r2SCAN+D3(BJ) run on rock-salt SrSe (Fm-3m), -0.8% uniaxial strain along [110] (remark: doubtful) finished: electron effective mass = 0.39 m₀
PBEsol run on B3 beryllium selenide finished: electron effective mass = 0.34 m₀
r²SCAN run on c-boron phosphide finished: electron effective mass = 0.31 m₀ [lab value: electron mass = 0.67 m_e (zincblende, 300 K)]
PBE run on cubic rubidium sulfide finished: electron effective mass = 0.34 m₀